Simulation summary

compound, symmetry, functional, result
CuNa2AsSe4, "I-42m, No. 121", v2-sregTM, calculated minimum direct band gap 0.323 eV
TaRbSe2, "P-6m2, No. 187", DFT (PBEsol), K0 66 GPa
Ba6Co2NiGe3, Cm, PET-OMat-S (machine-learned potential), ω_max(Γ) of the simulation cell 192.0 cm⁻¹; energy relative to the composition-weighted average of Ba2NiGe and Ba2CoGe in their R3m forms 0.182 meV per atom
ZrSnSi2O7, "C2, No. 5", LC-ωPBE, calculated electronic band gap 9.09 eV